DFT results

compound	case	method	remark	Sn(attacked)–O(leaving) distance [Å]	Sn–F_mol distance at the attacked Sn [Å]	distance between the F of the molecule and the transferred H [Å]	r(leaving O···transferred H) [Å]
amorphous ZnSnO3	reaction Sn-O + HF → Sn-F + H-O of one molecule with one Sn-O bond, at one 2.04 Å bond picked as typical, with the attacked Sn bonded to 6 O, and the leaving O to 2 Sn and 1 Zn at angles of 127° and 128° to the bond, in the product	r2SCAN+rVV10	a learned potential made the glass; other bonds change too; the molecule falls apart with no barrier; the attacked bond doesn't fully break	2.18	2.06	3.31	0.99